Computed values

r2SCAN+rVV10 gives ErNa₃Cl₆ [Pca2₁] (remark: 4f levels left out) a calculated band gap of 5.93 eV.
r²SCAN predicts that MgTlP₃O₉ [P6̄c2] has a calculated band gap of 4.54 eV.